{"formula": "monoclinic HfO2", "sg": "P21/c", "case": "Ni on Hf's site, charge -2, spin 1, about C1 symmetry, nucleus: Hf with 7 O at 1.97 to 2.28 Å, 3.78 Å from the atom with the most spin", "xc": "PBEsol on HSE06 geometries", "remark": "hardly checked against measurements for such a metal; the isotropic part lacks core polarization", "¹⁷⁷Hf Fermi contact hyperfine interaction [MHz]": 9.83, "¹⁷⁷Hf anisotropic hyperfine parameter b (A∥ = a + 2b) [MHz]": 0.59}